TiTaNbAl9 (Fmm2), In substituting for Al (next to 8 Al, 2 Ta and 2 Ti), 3.7% In
functional: r2SCAN
lattice constant a: 5.432 Å
lattice constant b: 8.595 Å
lattice constant c: 16.29 Å
mean distance from the doped site to its 12 nearest neighbours: 2.872 Å
change in volume per atom: 1.145 %